{"formula": "interstitial hydrogen close to the interface between Al2O3 and Al0.25Ga0.75N(0001)", "case": "a-Al2O3 on Ga-face Al0.25Ga0.75N(0001), interface 1, 1.2 Å into the a-Al2O3, 1 O neighbours for q = +1, 1 Al for q = -1", "xc": "HSE06 hybrid DFT", "remark": "one site in one model; its depth differs with its charge; this method missed its lab check", "+1/-1 trap level above the Al0.25Ga0.75N valence band edge [eV]": 3.37, "E_CBM(Al0.25Ga0.75N) − ε(+1/-1) [eV]": 0.34, "Fermi level above the amorphous Al2O3 VBM at which charge states +1 and -1 have equal formation energy [eV]": 3.69, "energy from the +1/-1 transition level up to the amorphous Al2O3 CBM [eV]": 1.75}